Calculated properties

| Formula | Space group | Case | Theory | Remark | Result |
|---|---|---|---|---|---|
| HfSiO4 | I41/amd | Al on Si's site next to Ti on Hf's site, charge +2, spin 3/2, about C1 symmetry, nucleus: Al with 4 O at 1.69 to 1.81 Å, part of the defect, 1.81 Å from the atom with the most spin | DFT-HSE06 | the isotropic part lacks core polarization | isotropic ²⁷Al hyperfine coupling a -14.2 MHz; axial ²⁷Al hyperfine coupling b (A∥ = a + 2b) -0.44 MHz |
| single silver atom on the (0001) face of magnesium | - | - | RPBE | the same calculation in r2SCAN+rVV10 missed its lab check on barriers | hopping diffusion barrier in the easiest direction 0.035 eV |
| reaction Al(CH3)* → Al* + CH3* on Al-terminated Al3Ti(110) precovered with 5.7 Al(CH3) per nm² | - | surface cell area 1.4 nm² | harmonic transition-state theory on RPBE//rev-vdW-DF2 | the layer has a lower arrangement that the search missed; the barrier may be too high, as the path starts above the reactants' lowest state; the saddle has no imaginary mode on a rigid slab; the search may have missed a lower arrangement of the layer | log10 of the forward rate constant in s⁻¹ (200 °C) 5.1; log10 of the forward rate constant in s⁻¹ (300 °C) 6.3; log10 of the forward rate constant in s⁻¹ (400 °C) 7.2 |
| rutile tin dioxide | - | point defect Se_O, neutral, Se relaxed off-center | DFT-r2SCAN | - | distance from Se to Sn (the nearest Sn among the neighbors of Se and of its starting site) 2.38 Å; stretching force constant between Se and Sn (the nearest Sn among the neighbors of Se and of its starting site) 15.3 eV/Å²; distance from Se to Sn (the 2nd to 3rd nearest Sn among the neighbors of Se and of its starting site) 2.43 Å; stretching force constant between Se and Sn (the 2nd to 3rd nearest Sn among the neighbors of Se and of its starting site) 12.7 eV/Å²; distance from Se to O (the nearest O among the neighbors of Se and of its starting site) 2.88 Å; stretching force constant between Se and O (the nearest O among the neighbors of Se and of its starting site) 3.5 eV/Å² |
| splitting of surface-bound HCOOH into surface-bound CHOH and O on the rhodium (211) surface already carrying 1.7 ethylcyclopentadienyl ligands per square nanometer | - | surface cell area 1.78 nm² | rev-vdW-DF2 | this method missed its lab check on clean surfaces' barriers | activation barrier from the adsorbed reactant 0.85 eV; reverse activation barrier from the separately adsorbed products 1.20 eV |
| S diffusion along the Σ5 (310)[001] symmetric tilt grain boundary in fcc Ir | - | - | DFT-r2SCAN | this method missed its lab check | segregation energy from its most stable site in bulk Ir (negative if bound) -2.05 eV |
| bare a-Al2O3 | - | surface Al atom (bonded to 3 O, and to C of the adsorbate; level with the adsorbate-free surface's top heavy atom) beside reacted SiMe3(NMe2) (split into C4H12NSi (on Al and O) and CH3 (on Al)), at a coverage of 0.90/nm² | PBEsol ΔSCF on r2SCAN+rVV10 geometries | its lab check passed, but had no case like this; one small patch, and a learned potential made the glass; its calibration, in a metal, may not carry over; other products may be lower | core-level Al 2p3/2 binding energy (from the vacuum level of the adsorbate-free surface, calibrated to one measured line) 78.83 eV |
| amorphous ternary oxide containing indium and gallium in a mole ratio of 1 to 2 | - | O atom (bonded to 1 In and 2 Ga at 1.83 to 2.16 Å), defect-free quenched configuration #3 | r2SCAN with semicore states | such values missed their lab check; a learned potential made the glass; the sign means little, as η is near 1 | quadrupole coupling C_Q of ¹⁷O 4.48 MHz |
| wurtzite AlN | P63mc | Hf on Al's site next to O on N's site, charge -1, spin 1/2, about Cs symmetry, nucleus: Al with 4 N at 1.86 to 1.90 Å, 3.32 Å from the atom with the most spin, mean of 2 alike | r2SCAN on HSE06 geometries | the sign means little, as η is near 1 | quadrupole coupling eQVzz/h of ²⁷Al -1.81 MHz |
| substitutional Sc on the Ni site 3.8 Å below the Ni-terminated δ-Ni2Si(100) surface | - | shortest axis b, longest axis c | rev-vdW-DF2 | a whole plane shifted sideways, so it may depend on the slab's size | height of Sc above the clean surface's top atoms -3.40 Å; displacement of Sc from the lattice site 0.38 Å; distance from Sc to the nearest Si 2.54 Å; distance from Sc to the nearest Ni 2.57 Å; Bader charge of Sc 1.33 e; largest displacement of a host atom 0.56 Å |
| a 6-layer stack of WSe2 in AbA BcB CaC AbA CaC BcB stacking | - | sites lettered from the bottom, anions in capitals | r2SCAN+rVV10 | not checked against measurements | share of the conduction band minimum on layer 5 from the bottom 8 %; share of the conduction band minimum on layer 6 from the bottom 3 % |
| amorphous InGaZnO_x (In/Ga/Zn molar ratio 3/1/1) | - | O atom (bonded to 2 In and 1 Ga at 1.82 to 2.33 Å), defect-free quenched configuration #5 | r2SCAN with semicore states | such values missed their lab check; a learned potential made the glass | quadrupole coupling C_Q of ¹⁷O 5.23 MHz |
| substitutional carbon (C_O) near the interface in an amorphous HfO2-on-In3GaZn2O8 stack, both layers amorphous | - | distance from interface 2 into the amorphous In3GaZn2O8: 6.4 Å | DFT-r2SCAN | one site in one model; shallow levels aren't counted; includes a wider rearrangement of the stack | stable charge across the gap of amorphous In3GaZn2O8 6 e |
| O interstitial near the amorphous Al2O3/amorphous InGa3Zn2O8 interface | - | 5.8 Å from interface 1 on the amorphous InGa3Zn2O8 side, 1 O neighbours at q = +2, 1 Ga, 2 In and 1 Zn neighbours at q = -2 | DFT-r2SCAN | one site in one model; the glass itself may hold the carrier; the defect moves or rebonds away from this site; the same calculation in HSE06 missed its lab check | transition level above valence band of amorphous InGa3Zn2O8 (+1/0) 0.26 eV |
| polar orthorhombic (Pca21) HfO2 with La on 3.12% of the cation sites and V on 3.12% of the cation sites | - | stress-free, one quasi-random Hf30LaVO64 cell, uniform polarization reversal through the tetragonal structure | r2SCAN+rVV10 | the tetragonal structure is distorted | mean travel of the anions relative to the cations 0.530 Å; effective charge of an anion over its travel -1.93 e |
| breaking of the Ti-O bond by aqueous F⁻ in titanium silicate modeled as the cluster TiF3-OSi(OH)3 | - | pathway other than the lowest located, new ligand first coordinates at the metal center, 3 additional waters treated explicitly, 1 molar etchant | ωB97M-V/C-PCM//B3LYP-D4 | this method missed its lab check; the vibrations don't confirm a saddle; the metal has fewer neighbors than in many solids, so may react far more easily than its film; the metal may hold too few waters; ωB97M-V's barriers on metals are below measured ones; forms with a further bridge, which can be much lower, were left out | Gibbs energy barrier at 25 °C (largest rise from the reactants or any minimum reached first) 50.7 kJ/mol |